Simulation summary

| Formula | Symmetry | Case | Theory | Remark | Result |
|---|---|---|---|---|---|
| 4H-carborundum | - | Ga substitutional on C, hexagonal C position in the 4H lattice, charge q = +2, 3 unpaired e⁻, free-carrier scattering omitted, defects at 1E20/cm3 | HSE06 (partly with r2SCAN force constants) + T-matrix and Boltzmann transport | the same calculation in r2SCAN missed its lab check on dopants that give free carriers; the defect's scattering is probably a little low; leaves out scattering by the defect's spin or reorientation; from a small supercell, whose images affect the defect strongly | κ$_{lat}$ perpendicular to c at 300 K 179 W m-1 K-1; c-axis lattice thermal conductivity κ$_L$ at 300 K 158 W m-1 K-1 |
| hexagonal indium mononitride | - | P substitutional on N, with 1 × 10²⁰ cm⁻³ of charge-neutral defects | r2SCAN + T-matrix and Boltzmann transport | this method missed its lab check | κ$_{lat}$ perpendicular to c at 300 K 68.1 W m-1 K-1; c-axis lattice thermal conductivity κ$_L$ at 300 K 73.0 W m-1 K-1 |
| diamond (carbon) | - | In substitutional, defects of charge -1, ignoring scattering from mobile carriers | r2SCAN + T-matrix and Boltzmann transport | this method missed its lab check on dopants that give free carriers | κ$_{ph}$ (T = 300 K, n$_{def}$ = 1 × 10¹⁷ cm⁻³) 2310 W m-1 K-1; lattice component of the thermal conductivity at 300 K with 1 × 10¹⁸ defects per cm³ 2140 W m-1 K-1; lattice heat conductivity for 1 × 10¹⁹ defects per cubic centimeter at 300 K 1440 W m-1 K-1; κ$_L$ at 300 K with 1 × 10²⁰ defects/cm³ 459 W m-1 K-1 |
| corundum-type gallium sesquioxide | - | Zn substitutional on Ga, q = -1, defect density 1×10²⁰ cm⁻³, without phonon-carrier scattering, orientational average | r2SCAN + T-matrix and Boltzmann transport | this method missed its lab check on dopants that give free carriers; the defect's scattering is probably a little low | κ$_{lat}$ at 300 K with the defect modeled as a pure force-constant perturbation 15.8 W m-1 K-1 |
| ZnInGaO4 | R3m | Pt on Zn's site, ordered model, charge +2, 2 unpaired electrons, no free-carrier scattering, 1e20 defects/cm³, averaged over directions | HSE06 (partly with r2SCAN force constants) + T-matrix and Boltzmann transport | the same calculation in r2SCAN missed its lab check on dopants that give free carriers; the defect's scattering is probably a little low; leaves out scattering by the defect's spin or reorientation; the real, disordered material conducts heat much less well | κ$_{lat}$ at 300 K with the defect modeled as a pure force-constant perturbation 17.8 W m-1 K-1 |
| BN | F-43m | P on N's site, neutral, 1e20 defects/cm³ | r2SCAN + T-matrix and Boltzmann transport | this method missed its lab check | κ$_L$ (300 K, boundary MFP 20 nm) 57.7 W m-1 K-1; κ$_L$ (300 K, boundary MFP 100 nm) 150 W m-1 K-1; κ$_L$ (300 K, boundary MFP 1000 nm) 316 W m-1 K-1 |
| diamond-cubic germanium | - | Cr substitutional, defect density 1e20 cm-3, -1 charge state, 3 unpaired spins, electron-phonon scattering not included | r2SCAN + T-matrix and Boltzmann transport | this method missed its lab check on dopants that give free carriers; leaves out scattering by the defect's spin or reorientation | κ$_L$ (300 K, boundary MFP 20 nm) 6.51 W m-1 K-1; κ$_L$ (300 K, boundary MFP 100 nm) 11.5 W m-1 K-1; κ$_L$ (300 K, boundary MFP 1000 nm) 15.9 W m-1 K-1 |
| rutile tin(IV) oxide | - | Ca substitutional on Sn, -2 charge state, excluding phonon scattering by free carriers, isotropic average | r2SCAN + T-matrix and Boltzmann transport | this method missed its lab check on dopants that give free carriers; the defect's scattering is probably a little low | κ$_{ph}$ (T = 300 K, n$_{def}$ = 1 × 10¹⁷ cm⁻³) 47.1 W m-1 K-1; lattice component of the thermal conductivity at 300 K with 1 × 10¹⁸ defects per cm³ 47.0 W m-1 K-1; lattice heat conductivity for 1 × 10¹⁹ defects per cubic centimeter at 300 K 45.7 W m-1 K-1; κ$_L$ at 300 K with 1 × 10²⁰ defects/cm³ 37.7 W m-1 K-1; lattice thermal conductivity at 300 K for a defect concentration of 1 × 10²¹ cm⁻³ 19.6 W m-1 K-1 |
| periclase (magnesium monoxide) | - | Au substitutional on Mg, [defect] = 1×10²⁰ cm⁻³, q = -1, ignoring scattering from mobile carriers | PBEsol (partly with r2SCAN force constants) + T-matrix and Boltzmann transport | the same calculation in r2SCAN missed its lab check on dopants that give free carriers; the defect's scattering is probably a little low; may not be converged in the phonon mesh | κ$_L$ (300 K, boundary MFP 20 nm) 16.6 W m-1 K-1; κ$_L$ (300 K, boundary MFP 100 nm) 25.4 W m-1 K-1; κ$_L$ (300 K, boundary MFP 1000 nm) 31.8 W m-1 K-1 |
| wurtzite aluminium nitride | P6$_3$mc, hexagonal | aluminum vacancies, [defect] = 1×10²⁰ cm⁻³, q = -3, ignoring scattering from mobile carriers | r2SCAN + T-matrix and Boltzmann transport | this method missed its lab check on dopants that give free carriers; the defect's scattering is probably a little low; a lower structure may have been missed; this charge state may not be the stable one | κ$_{lat}$ perpendicular to c at 300 K 143 W m-1 K-1; c-axis lattice thermal conductivity κ$_L$ at 300 K 132 W m-1 K-1 |
| wurtzite beryllium monoxide | P6$_3$mc, hexagonal | H substitutional on O, +1 charge state, excluding phonon scattering by free carriers, isotropic average | HSE06 (partly with r2SCAN force constants) + T-matrix and Boltzmann transport | the same calculation in r2SCAN missed its lab check on dopants that give free carriers; the defect's scattering is probably a little low | κ$_{ph}$ (T = 300 K, n$_{def}$ = 1 × 10¹⁷ cm⁻³) 382 W m-1 K-1; lattice component of the thermal conductivity at 300 K with 1 × 10¹⁸ defects per cm³ 378 W m-1 K-1; lattice heat conductivity for 1 × 10¹⁹ defects per cubic centimeter at 300 K 344 W m-1 K-1; κ$_L$ at 300 K with 1 × 10²⁰ defects/cm³ 204 W m-1 K-1; lattice thermal conductivity at 300 K for a defect concentration of 1 × 10²¹ cm⁻³ 74.9 W m-1 K-1 |
| diamond cubic Si | Fd-3m | Nb on Si's site, charge +1, Nb relaxed off the site, no free-carrier scattering, 1e20 defects/cm³ | r2SCAN + T-matrix and Boltzmann transport | this method missed its lab check on dopants that give free carriers | κ$_L$ (300 K, boundary MFP 20 nm) 11.4 W m-1 K-1; κ$_L$ (300 K, boundary MFP 100 nm) 19.4 W m-1 K-1; κ$_L$ (300 K, boundary MFP 1000 nm) 29.8 W m-1 K-1 |
| alpha-aluminum(III) oxide | R$\bar{3}$c, rhombohedral | Cd substitutional on Al, q = -1, defect density 1×10²⁰ cm⁻³, without phonon-carrier scattering, orientational average | HSE06 (partly with r2SCAN force constants) + T-matrix and Boltzmann transport | the same calculation in r2SCAN missed its lab check on dopants that give free carriers; the defect's scattering is probably a little low; may not be converged in the phonon mesh | κ$_L$ (300 K, boundary MFP 20 nm) 10.6 W m-1 K-1; κ$_L$ (300 K, boundary MFP 100 nm) 16.0 W m-1 K-1; κ$_L$ (300 K, boundary MFP 1000 nm) 22.3 W m-1 K-1 |
| zinc-blende Ge$_{0.5}$Si$_{0.5}$ | - | Nb substitutional on Ge, ordered structure, charge state -1, 2 unpaired electrons, free-carrier scattering neglected, defect concentration 1 × 10²⁰ cm⁻³ | PBEsol (partly with r2SCAN force constants) + T-matrix and Boltzmann transport | the same calculation in r2SCAN missed its lab check on dopants that give free carriers; leaves out scattering by the defect's spin or reorientation; from a small supercell, whose images affect the defect strongly; the real, disordered material conducts heat much less well | LTC at 300 K with the defect modelled solely by its mass difference ΔM 97.8 W m-1 K-1; κ$_{lat}$ at 300 K with the defect modeled as a pure force-constant perturbation 43.3 W m-1 K-1 |
| zinc-blende indium monophosphide | - | Sb substitutional on In, with 1 × 10²⁰ cm⁻³ of charge-neutral defects | PBEsol (partly with r2SCAN force constants) + T-matrix and Boltzmann transport | the same calculation in r2SCAN missed its lab check; from a small supercell, whose images affect the defect strongly; the force constants are rough | κ$_L$ (300 K, boundary MFP 20 nm) 3.36 W m-1 K-1; κ$_L$ (300 K, boundary MFP 100 nm) 6.40 W m-1 K-1; κ$_L$ (300 K, boundary MFP 1000 nm) 10.1 W m-1 K-1 |
| zinc-blende aluminium arsenide | - | Be substitutional on Al, [defect] = 1×10²⁰ cm⁻³, q = -1, ignoring scattering from mobile carriers | PBEsol (partly with r2SCAN force constants) + T-matrix and Boltzmann transport | the same calculation in r2SCAN missed its lab check on dopants that give free carriers | LTC at 300 K with the defect modelled solely by its mass difference ΔM 65.3 W m-1 K-1 |